{"compound": "alpha-Ga2O3", "space_group": "R-3c", "system": "B on Ga's site", "method": "HSE06", "remark": "the carriers may be the host's own; a charge may not be stable; the host's gap may be too narrow", "transition level above valence band (+4/+3) [eV]": 0.63, "transition level below conduction band (+4/+3) [eV]": 4.01}
{"compound": "V_S–V_S (adjacent, opposite faces) in free-standing 1T-PtS2 monolayer", "method": "r²SCAN+rVV10", "remark": "an unsure charge correction; such values missed their lab check", "transition level above valence band (+2/+1) [eV]": -0.63, "transition level below conduction band (+2/+1) [eV]": 2.69, "transition level relative to the vacuum level (+2/+1) [eV]": -7.31}